- Ba2CMo2O5 [P4/mmm]: HSE12s density of states within about 0.2 eV of the Fermi level 0.201 states/eV per atom